Simulation summary

According to DFT-LDA, Hf5GeN8 (R-3m) (remark: doubtful: it includes the strain energy of another functional's geometry) has a mixing enthalpy with respect to Fd-3m Ge3N4 and Fd-3m Hf3N4 of 105.6 meV atom⁻¹.